First-principles data

Compound; Space group; System; Method; Result
AgInSTe; I212121; -; PET-MAD-S 1.6 (machine-learned potential); volume 29 Å³/atom
SnZnS2; R3m; +1.5% biaxial strain in the (0001) plane; DFT (LDA); volume 23 Å³/atom
CdZn2WAs4; I-42m; -; DFT-PBEsol; "density of states within about 0.2 eV of the Fermi level 0.203 states/eV per atom; shear modulus (Hill average) 15.49 GPa; Young's modulus (Hill average) 43.08 GPa; elastic constant C11 85.21 GPa; elastic constant C12 54.64 GPa; elastic constant C13 56.88 GPa"
WNi3Ga2; P4/mmm; -; DFT-PBEsol; formation energy -0.3 eV/atom